Calculated properties

Compound, Theory, Spacing [Å]
interface between Cu(111) and SiC(110) (zinc blende type), r²SCAN+rVV10, 1.86
interface between Co(0001) and Si3N4(0001) (α-silicon nitride type), r²SCAN+rVV10, 1.55
interface between Os(0001) and rock salt-structured TiC(110), r²SCAN+rVV10, 1.48
Ru(0001) on LaOBr(001) (matlockite structure), r²SCAN+rVV10, 2.61
interface between Ir(001) and TiO2(100) (rutile type), r²SCAN+rVV10, 1.57
interface between Mg(0001) and HfO2(−111) (baddeleyite type), r²SCAN+rVV10, 1.57
interface between Ag(111) and rutile-structured SnO2(110), r²SCAN+rVV10, 1.83
In(101) on LaAlO3(10−14) (rhombohedral perovskite structure), r²SCAN+rVV10, 2.28
Ba(110) on ThO2(111) (fluorite structure), r²SCAN+rVV10, 2.64
interface between Au(001) and paratellurite-structured TeO2(101), r²SCAN+rVV10, 2.36
interface between CuZn(110) and ilmenite-structured MgTiO3(10−14), r²SCAN+rVV10, 1.57
interface between Ni(001) and orthorhombic perovskite-structured YAlO3(001), r²SCAN+rVV10, 1.64